Computed values

Q: What does HISS give for substitutional manganese on the silicon site (Mn_Si) in 3C-SiC (F-43m, no. 216) (spin-polarized, total moment 2 μB at charge state +1 and 3 μB at charge state 0) (remark: this method missed its lab check)?
A: The trap level E_t − E_v (0/+) is 1.23 eV and the donor ionization energy (0/+) is 1.52 eV.

Q: What does DD-r2SCAN give for Mg on Al's site in rhombohedral LaAlO3 (R-3c) (net spin 3 μB at charge +2 and 2 μB at charge +1)?
A: The trap level E_t − E_v (+/2+) is 0.52 eV and the trap depth E_c − E_t (+/2+) is 5.73 eV.